Computed values

PBE-D4 run on K at the Al site of silica chabazite containing 3 Ge finished: binding energy of N2 = 28.5 kJ mol⁻¹, binding energy of CO2 = 52.6 kJ mol⁻¹, PLD = 2.3 Å